Simulation summary

formula & system & theory & remark & TS B···H distance (bond cleavage) [Å] & absolute value of the transition-state imaginary frequency, frozen slab [cm-1] & net atomic Bader charges summed over the adsorbate in the transition state [e] & ΔE$_{ZPE}$‡ for the forward reaction [eV] \\
\hline
dissociation of adsorbed BH$_{3}$ into adsorbed BH$_{2}$ and H on Ru(10$\bar{1}$1) & - & rev-vdW-DF2 & - & 1.65 & 423 & -0.31 & -0.12 \\
BH$_{3}$(ads) → BH$_{2}$(ads) + H(ads) on Mo(110) at an O precoverage of 10.7 nm⁻² & cell cross-section 1.12 nm^2 & rev-vdW-DF2 & the layer has a lower arrangement that the search missed; the barrier may be far too high, as the path may not begin at the reactant's lowest pose; the layer rearranges into a higher form than its reference, and a lower one may exist; the barrier may be too low, as DFT didn't follow the whole path & 1.87 & 592 & -0.64 & -0.07 \\